Simulation summary

According to RPBE, a near-interface Si dangling bond with one Si–Si and two Si–O back bonds in a stack of SiO2 on Si0.75Ge0.25(110) coherently strained to Si (1.4 Å into the amorphous SiO2 from interface 1, total charge 0, reaction: Si-H + HCl → Si-Cl + H2) (remark: one path at one site in one model; not checked against measurements) has a ΔEIS relative to a lone neutral passivated DB and HCl gas of 1.12 eV, a saddle-point energy measured from the neutral passivated site and a gas-phase HCl molecule at infinite separation of 2.39 eV and a ΔE(∞), reactants and products each at infinite separation of 0.12 eV.